Calculated properties

Within vdW-DF2, Rh$_3$P$_3$I$_5$Cl in P31m, #157 is found to have a V/N of 28 Å³ per atom. CdZr in P4/nmm was studied in PBEsol, where its heat of formation equals -0.1 eV atom⁻¹.